DFT results

Within r²SCAN, MnB (I4₁/amd, No. 141) is found to have a misfit strain for the best symmetry-preserving match to InP(001) of 0.3 %, a smallest commensurate supercell area on InP(001) with strain ≤ 2% of 17 Å², a misfit strain for the best simple symmetry-preserving match to InP(001) of 0.3 % and a misfit strain for the best simple lattice match to InP(001) of 0.3 %.
MnFeB₂ (I4₁md, No. 109) was studied in r²SCAN, where its misfit strain for the best symmetry-preserving match to InP(001) equals 0.5 %, its smallest commensurate supercell area on InP(001) with strain ≤ 2% equals 17 Å², its misfit strain for the best simple symmetry-preserving match to InP(001) equals 0.5 % and its misfit strain for the best simple lattice match to InP(001) equals 0.5 %.
Within r²SCAN, NaMgZnAlS4 (I-4) is found to have a misfit strain for the best symmetry-preserving match to InP(001) of 0.9 %, a smallest commensurate supercell area on InP(001) with strain ≤ 2% of 35 Å², a misfit strain for the best simple symmetry-preserving match to InP(001) of 0.9 % and a misfit strain for the best simple lattice match to InP(001) of 0.9 %.